Calculated properties

| formula | system | theory | remark | migration barrier over 10 Å from the lowest-energy site [eV] |
|---|---|---|---|---|
| additional silver atom in the amorphous HfSiO4 matrix | charge +1, mean over cells | PBEsol on r²SCAN geometries | not checked against measurements; a learned potential made the glass | 1.03 |